Computed values

crystal, space group, functional, "near-Fermi-level density of states (DOS, window half-width ≈ 0.2 eV) [states/eV per atom]", spin polarisation near the Fermi level [%], maximum site-projected spin moment [μB]
Fe2CoMnNi4, Pmmm, PW91, 0.806, -41.10, 3.144